First-principles data

Crystal  Space group  Functional  Volume per atom [Å3/atom]
tetragonal Sc3Ge2  No. 140  r2SCAN  20.1